At the HSE06 hybrid DFT level, gold on the scandium site in bixbyite scandium(III) oxide (Wyckoff position 24d, 6 O neighbors, mean distance 2.12 Å, chemical potentials referenced to the elemental phases (Δμi = 0)) (remark: a hybrid suits this metal reservoir poorly; not checked against measurements) shows a defect formation energy E^f for a mid-gap Fermi level of 10.42 eV, a q minimizing the formation energy E_f(q) at EF = Eg/2 above the VBM of 0.00 e, a formation energy E_f of the defect with charge +2 for a Fermi level at the top of the valence band of 8.09 eV, a formation energy E_f of the defect with charge +1 for a Fermi level at the top of the valence band of 9.18 eV, a formation energy E_f of the defect with charge 0 for a Fermi level at the top of the valence band of 10.42 eV and a formation energy E_f of the defect with charge -1 for a Fermi level at the top of the valence band of 13.55 eV. According to HSE06 hybrid DFT, gadolinium on the gallium site in ordered Ga0.5Al0.5Sb (P-4m2, no. 115) (ordered alloy, chemical potentials referenced to the elemental phases) (remark: the guest's 4f shell is frozen; not checked against measurements) has a defect formation energy E^f for a mid-gap Fermi level of -0.04 eV, a q minimizing the formation energy E_f(q) at EF = Eg/2 above the VBM of 0.00 e and a formation energy E_f of the defect with charge 0 for a Fermi level at the top of the valence band of -0.04 eV.